Computed values

Zn$_{2}$NiSc$_{3}$ [P2/m] | WC | calculated band gap 0.0 eV
B$_{4}$PAs$_{2}$Sb [Cm], neutral antisite phosphorus on the antimony sublattice, vs. pure elements, 48 atoms/cell | r2SCAN meta-GGA | formation energy -1.7 eV
AuSrP [P2$_{1}$3] | DFT (PBEsol) | elastic constant C44 26.58 GPa | Poisson's ratio (Hill average) 0.352 | longitudinal speed of sound in a polycrystal 3.464 km/s | transverse speed of sound in a polycrystal 1.655 km/s | elastic Debye temperature 193.8 K
K4Cu2AsSb [Amm2] | PBEsol+D3 | volume 28 Å³/atom
La4Y3AlO12 [P-1] | r2SCAN meta-GGA | formation energy -3.7 eV/atom
YNbN2 [Pnma], neutral N vacancy (next to 3 Nb and 3 Y), 32-atom cell, from the pure elements | PET-OMat-S (machine-learned potential) | formation energy 3.0 eV
rhombohedral antimony, hafnium at a substitutional site, site fraction 1/54 | DFT (PBEsol) (remark: doubtful) | density of states within about 0.4 eV of the Fermi level 0.312 states/eV per atom
AuY, film with its surfaces parallel to the (100) planes, thickness ≈ 11 Å, Pd substituted for the outermost Au | HSE06 hybrid DFT | calculated band gap 0.0 eV